{"formula": "free-standing (101) slab of tetragonal (P42/nmc) ZrO2 with 3 cation layers", "case": "orientation given for a 3.6 × 3.6 × 5.2 Å bulk cell, each surface carrying 4 adsorbed H2O per 45 Å²", "xc": "LDA on r2SCAN+rVV10 geometries", "remark": "not checked against measurements; sensitive to the arrangement of H", "magnitude of the vacuum-level step across the film [eV]": 0.01}
{"formula": "a free-standing (-111) film of 5 cation layers cut from monoclinic (P21/c) Hf0.5Zr0.5O2", "case": "Hf and Zr in alternate planes, with 4 × (O replaced by NH) on each face per 44 Å² cell", "xc": "PBEsol on r2SCAN+rVV10 geometries", "remark": "not checked against measurements; sensitive to the arrangement of H", "magnitude of the vacuum-level step across the film [eV]": 0.39}